Computed values

1. CoNi$_{2}$AgAl$_{4}$ [No. 47]: SevenNet-l3i5 (machine-learned potential) (remark: doubtful: it relaxed to a cell whose proportions differ from the given one's by over 8%; without LO-TO splitting) top zone-centre optical mode 374 1/cm
2. K$_{2}$CdSe$_{2}$O$_{6}$ [No. 166], +1% biaxial strain in the (0001) plane: HSE06@PBE calculated direct band gap 5.205 eV
3. NbTi3Si2Ge2 [Pmmm]: PET-OMat-S (machine-learned potential) lowest zone-centre optic mode frequency (negative when imaginary) -44.05 1/cm
4. PdZn$_{3}$ [No. 187]: CHGNet 0.3.0 (machine-learned potential) (remark: doubtful: it relaxed to a cell whose proportions differ from the given one's by over 8%) C$_{44}$ 4.75 GPa, Poisson's ratio ν$_{H}$ in the Hill approximation 0.442, longitudinal wave velocity of the polycrystalline aggregate 3.346 km/s, transverse acoustic velocity v$_{T}$ in polycrystalline form 1.079 km/s, Debye temperature Θ$_{D}$ from the average sound velocity 147.9 K
5. Au$_{2}$BiScO$_{4}$ [No. 164]: MACE-MPA-0 (machine-learned potential) polycrystalline shear modulus in the Voigt-Reuss-Hill approximation 26.92 GPa, modulus of elasticity (Hill average) 74.04 GPa, C$_{11}$ 121.7 GPa, C$_{12}$ 65.08 GPa, C$_{13}$ 83.65 GPa, C$_{33}$ 236.4 GPa
6. InSe, two-dimensional structure: PBE+D4 lowest zone-centre optic mode frequency (negative when imaginary) 32.00 1/cm
7. ordered InP$_{0.5}$As$_{0.5}$ [No. 156]: HSE06 calculated band-gap energy 0.40 eV
8. alpha-GeTe [No. 160]: HSE06 calculated band-gap energy 0.63 eV [measured: optical gap = 0.8 eV (crystalline, approximate absorption edge, probably Burstein-shifted above the true gap)]